First-principles data

LAK gives B19 MoRh (r²SCAN geometry, b < a < c setting) (remark: the lattice has imaginary phonons at 295 K in one or more functionals) an areal ballistic conductance for transport normal to the (111) plane of 1.27 ×10¹⁵ S/m².
ωB97M-V//ωB97X-D3(BJ) predicts that the gas-phase dissociation MoCp2(OMe)2⁻ (rearranged) → MoCp2(OMe)⁻ + OCH3 (remark: not checked against measurements; a ground state's spin is unsure) has a dissociation energy (T = 0 K) of 2.30 eV.